Computed values

formula & case & method & remark & thermodynamic threshold energy at 0 K [eV] \\
\hline
reaction CF$_{3}$CH$_{2}$CF$_{3}$(g) + e⁻ → CF$_{3}$CH$_{2}$(g) + CF$_{3}$⁻(g) & parent molecule: 1,1,1,3,3,3-hexafluoropropane & CCSD(T)//ωB97X-D3(BJ) & not checked against measurements & 2.45 \\
the gas-phase dissociative ionization e⁻ + SiFCl2I → SiFClI + Cl⁺ + 2 e⁻ & - & B2GP-PLYP-D3(BJ)//ωB97X-D3(BJ) & not checked against measurements & 17.47 \\
Al(GeH$_{3}$)Cl + Cl⁻ channel of DEA to gaseous Al(GeH$_{3}$)Cl$_{2}$ & - & r2SCAN-D4//ωB97X-D3(BJ) & not checked against measurements & 1.33 \\
the gas-phase dissociative electron attachment e⁻ + SbF2Br → SbFBr + F⁻ & - & PBE0-D3(BJ)//ωB97X-D3(BJ) & not checked against measurements & 1.38 \\
gas-phase dissociative ionization e⁻ + HfMeCl3 → HfCl3⁺ + CH3 + 2 e⁻ & - & CCSD(T)//ωB97X-D3(BJ) & not checked against measurements & 11.14 \\
gas-phase dissociative ionization e⁻ + isoprene → CH3C(CH2)CCH2 + H⁺ + 2 e⁻ & parent molecule: 2-methyl-1,3-butadiene & r2SCAN-D4//ωB97X-D3(BJ) & - & 17.60 \\
the gas-phase ion-pair formation e⁻ + TaOI → TaO⁺ + I⁻ + e⁻ & - & PBE0-D3(BJ)//ωB97X-D3(BJ) & not checked against measurements; a ground state's spin is unsure & 7.98 \\
InF + Br⁻ channel of DEA to gaseous InFBr & - & ωB97M-V//ωB97X-D3(BJ) & not checked against measurements & -2.03 \\
reaction TaO(NH$_{2}$)(g) + e⁻ → TaO(g) + NH$_{2}$⁻(g) & - & r2SCAN-D4//ωB97X-D3(BJ) & not checked against measurements & 3.58 \\
gas-phase ion-pair formation e⁻ + SiF3(NMe2) → SiF2(NMe2)⁺ + F⁻ + e⁻ & - & CCSD(T)//ωB97X-D3(BJ) & not checked against measurements & 10.75 \\
TaCl + O⁻ channel of DEA to gaseous TaOCl & - & B2GP-PLYP-D3(BJ)//ωB97X-D3(BJ) & not checked against measurements; a ground state's spin is unsure; lacks the spin-orbit correction; spin-contaminated & 7.04 \\
dissociative ionization of gaseous CFCl$_{2}$I into CFClI + Cl⁺ + 2 e⁻ by electron impact & - & r2SCAN-D4//ωB97X-D3(BJ) & - & 16.01 \\